{"formula": "Ru3La/amorphous Al2O3 interface", "xc": "r2SCAN meta-GGA", "remark": "a learned potential made the glass; this method failed a lab check: effective work function on HfO₂", "gate electrode EWF [eV]": 3.527}
{"formula": "film of TiW (110) [Fd-3m] [bcc (110)] on CdTe (110) [F-43m]", "xc": "r²SCAN+rVV10", "closest atomic contact across the interface [angstrom]": 2.75, "interface dipole (ID) [eV]": 0.71}